First-principles data

* clean TiN(100) surface, (3-aminopropyl)triethoxysilane adsorbed, surface cell area 1.16 nm²: r²SCAN+rVV10 (remark: crowded by its periodic images) shortest adsorbate–surface Si–N distance (Si of the adsorbate, N of the surface) 1.77 Å, shortest adsorbate–surface O–Ti distance (O of the adsorbate, Ti of the surface) 2.08 Å, shortest adsorbate–surface N–Ti distance (N of the adsorbate, Ti of the surface) 2.37 Å, maximum Si-O bond elongation upon adsorption 13 %, net Bader charge of the adsorbed molecule -0.06 e